Calculated properties

TiMoC2 in R-3m, rhombohedral, -1.2% uniaxial strain along [0001]
functional: DFT (PBE)
volume: 10.2 Å³/atom

InB5N3P3 in P3m1, trigonal
functional: rev-vdW-DF2
density of states within about 0.4 eV of the Fermi level: 0.243 states/eV per atom

Pd2InSb in Pmma
functional: DFT (PBE)
calculated band gap: 0.00 eV

ordered Hg0.5Cd0.5S in Cm, monoclinic
functional: DFT (PBE)
formation energy: -0.40 eV/atom

SnSe2, sheet, +3% biaxial strain in its plane
functional: hybrid DFT (HSE06)
calculated smallest direct gap: 1.850 eV

Hg5SSe2Te2 in Imm2
functional: MS2
volume: 30.6 Å³/atom

Li2ScBiS4 in C2/m
functional: PET-MAD-S 1.6+D3(BJ) (machine-learned potential)
lowest optical phonon at the zone centre (negative if imaginary): 82.66 cm⁻¹

Nb2CN in P3m1, trigonal
functional: DFT (PBEsol)
density of states within about 0.2 eV of the Fermi level: 0.698 states/eV per atom
mean Fermi velocity: 3.667 10⁵ m/s

WNb3S8 in P-6m2, hexagonal, +2% biaxial strain in the (0001) plane
functional: PBE+D3(BJ)
lattice constant a: 3.328 Å
lattice constant c: 23.75 Å
density: 5.241 g/cm³
mean distance to the nearest neighbour: 2.464 Å
shortest distance from S to its first shell of neighbours: 2.446 Å
longest distance from S to its first shell of neighbours: 2.476 Å

AlBN2 in P-6m2, hexagonal
functional: vdW-DF-C09
remark: doubtful: it relaxed to a cell whose proportions differ from the given one's by over 8%
calculated band gap: 2.84 eV

CuIn2Se3Br in P1, +2% uniaxial strain along [100]
functional: DFT (PBEsol)
calculated band gap: 0.52 eV

ordered Mg0.5Cd0.5Se in R-3m, rhombohedral
functional: vdW-DF-cx
volume: 21.9 Å³/atom

ordered MgGe0.5Si0.5O3 in Cc, monoclinic
functional: DFT (PBEsol)
lattice constant a: 9.514 Å
lattice constant b: 8.908 Å
lattice constant c: 5.087 Å
density: 3.863 g/cm³
mean distance to the nearest neighbour: 1.752 Å
β of the conventional cell: 101.9 °

MoTa2 in P-3m1, trigonal
functional: PET-OMat-S (machine-learned potential)
shear modulus (Hill average): 60.16 GPa
Young's modulus (Hill average): 164.6 GPa
elastic constant C11: 290.3 GPa
elastic constant C12: 179.0 GPa
elastic constant C13: 169.2 GPa
elastic constant C33: 261.3 GPa

MgZn5O6 in Cm, monoclinic
functional: HSE06@PBE
calculated smallest direct gap: 2.814 eV

ordered RbKSe1.5S1.5 in Cm, monoclinic
functional: PW91
electron effective mass: 0.53 m_e

KNaBr2 in P-3m1
functional: DFT-LDA
hole mass (harmonic mean over directions): 1.062 m_e

Ta2H in C2/m, on the lattice of V2H
functional: DFT (PBE)
density of states within about 0.2 eV of the Fermi level: 0.391 states/eV per atom
mean Fermi velocity: 6.786 10⁵ m/s

Ga5AlN6 in P3m1, trigonal
functional: DFT (PBEsol)
formation energy: -0.77 eV/atom

La2MnSiO6 in P4/mmm, tetragonal
functional: DFT (PBEsol)
lattice constant a: 3.744 Å
lattice constant c: 7.843 Å
density: 6.899 g/cm³
mean distance to the nearest neighbour: 1.981 Å

ordered SnHf0.5Ti0.5O3 in Amm2, orthorhombic
functional: LAK
volume: 13.9 Å³/atom

ordered Sn0.5Si0.5C in P-4m2, tetragonal
functional: DFT (PBEsol)
formation energy: 0.34 eV/atom

TiNb2N3 in I4/mmm
functional: PET-OMat-S (machine-learned potential)
bulk modulus: 281 GPa

TiSnS4 in P-3m1, trigonal
functional: DFT (PBE)
calculated smallest direct gap: 0.574 eV